Computed values

Sn4TiS4Se6 in P3m1 by r2SCAN+D3(BJ) (remark: without LO-TO splitting) → highest optical phonon frequency at Γ 338 cm⁻¹
Ca2CdAl7 in P4mm by PBEsol → incompressibility 59 GPa
Hg4S3Te in Amm2 by PBEsol (remark: without LO-TO splitting) → highest optical phonon frequency at Γ 263 cm⁻¹
BaLa2Ru in R3m by PBEsol → theoretical band-gap energy 0.0 eV
Mg4HgZnO6 in P-3m1 by PBEsol → energy at which optical absorption first reaches 10 per micrometre 2.195 eV, reflectance (589 nm) 17.71 %, index of refraction at 589 nm 2.359, optical extinction coefficient at a wavelength of 589 nm 0.428, index of refraction at 193 nm 2.037, optical extinction coefficient at a wavelength of 193 nm 0.678
CdZn3Se3Te in R3m by Stillinger-Weber (force field) (remark: without LO-TO splitting) → highest optical phonon frequency at Γ 316 cm⁻¹
SrMgAu2In2 in P-3m1 by SevenNet-0 (machine-learned potential) → elastic stiffness c44 8.48 GPa, VRH Poisson's ratio 0.431, longitudinal acoustic velocity (polycrystalline average) 2.697 km s⁻¹, polycrystalline transverse sound velocity 0.940 km s⁻¹, Debye temperature derived from elastic moduli 109.2 K
Rh2PdZn3 in P4/mmm, +0.5% biaxial strain in the (100) plane by r2SCAN → density of electronic states g(E) within roughly 0.2 eV on either side of the Fermi level 0.368 states/eV per atom, energy difference ΔE with respect to the unstrained lattice 0.434 meV/atom, mean in-plane stress (negative in compression) 1.043 GPa
Zr4CN3 in Amm2 by r2SCAN → mean atomic volume 13 A^3/atom
YRh2Sn in I4/mmm by optB88-vdW → density of electronic states g(E) within roughly 0.2 eV on either side of the Fermi level 0.426 states/eV per atom, average Fermi velocity 5.109 10⁵ m/s
Na2CaHfTe4 in P2/m, under biaxial strain of -0.8% in the (001) plane by PET-OMAD-S (machine-learned potential) → mean atomic volume 29 A^3/atom
LaInSiGe in P3m1 by PBEsol → mean atomic volume 24 A^3/atom
Zn2AgInTe4 in I-42m by r2SCAN → formation energy per atom -0.5 eV atom⁻¹
CaPdPtGe2 in I-4m2 by HSE06 → theoretical band-gap energy 0.0 eV
Cs2YbCl4 in I4/mmm, pressure: 4.5 GPa by HSE06 (remark: doubtful) → theoretical band-gap energy 3.1 eV
CdSiS3 in R-3 by PBEsol → mean electronic dielectric constant ε∞ 8.990, orientationally averaged refractive index in the long-wavelength limit 2.998